TiV5W3Ag (P4/nmm), (001) surface
functional: PET-MAD, on structures that it relaxed and DFT didn't
remark: on (001), next to Ag and Ti
E_ads(dissociated H₂O, adjacent fragments, MLIP//MLIP): -0.26 eV